{"compound": "InGaTe2", "space_group": "I4/mcm, tetragonal", "system": "at 4 GPa, started as P4/ncc", "method": "LDA", "H − H(I222) [meV per atom]": -51.86}